Computed values

## MgCu2 (space group Fd-3m)
GGA-PBEsol results
magnetic moment: 0.00 μB per atom

## Fe5Co4Al (space group #160)
r²SCAN results
magnetic moment: 1.97 μB per atom

## Cu8ZnCoTa6O24 (space group #148)
r2SCAN+U results
magnetic moment: 0.00 μB per atom

## Ba2BiHgO6 (space group Fm-3m)
r2SCAN+rVV10 results
magnetic moment: 0.00 μB per atom

## Al16SiSb15 (space group #217)
r²SCAN results
magnetic moment: 0.00 μB per atom

## ZnThN2 (space group #166)
HSE results
magnetic moment: 0.00 μB per atom

## BaTiF6 (space group #166)
r2SCAN+rVV10 results
magnetic moment: 0.00 μB per atom

## Ga4GeTe4 (space group #9)
r2SCANh results
magnetic moment: 0.00 μB per atom

## Sc8Bi7Se (space group Fm-3m)
r²SCAN results
magnetic moment: 0.00 μB per atom

## NbS2 (space group #12)
r2SCAN+rVV10 results
magnetic moment: 0.00 μB per atom

## Sn3AsTe2 (space group #164)
r2SCAN+rVV10 results
magnetic moment: 0.00 μB per atom

## Sn4O3S (space group R3)
r2SCAN+rVV10 results
magnetic moment: 0.00 μB per atom

## Y2S3 (space group Pnma)
r2SCAN+rVV10 results
magnetic moment: 0.00 μB per atom

## LiPd2Be13B2 (space group #187)
r²SCAN results
magnetic moment: 0.00 μB per atom

## InSb2Se4I (space group #12)
r²SCAN results
magnetic moment: 0.00 μB per atom

## Nb5VGa2 (space group #115)
r²SCAN results
remark: the magnetic order is undecided
magnetic moment: 0.00 μB per atom

## WB2P4 (space group #194)
HSE results
magnetic moment: 0.00 μB per atom

## CdTe2 (space group #58)
r2SCAN+rVV10 results
magnetic moment: 0.00 μB per atom

## PbBi2MgTi2O9 (space group #1)
HSEsol results
magnetic moment: 0.00 μB per atom

## TlYSe2 (space group #166)
r2SCAN+rVV10 results
magnetic moment: 0.00 μB per atom

## AlCrF6 (space group #148)
r2SCAN+U results
remark: the magnetic order is undecided
magnetic moment: 0.38 μB per atom

## Ti3CN2 (space group #15)
r²SCAN results
magnetic moment: 0.00 μB per atom

## PbZrO3 (space group Amm2)
r2SCANh results
magnetic moment: 0.00 μB per atom

## NH4Cl (space group #129)
rev-vdW-DF2 results
magnetic moment: 0.00 μB per atom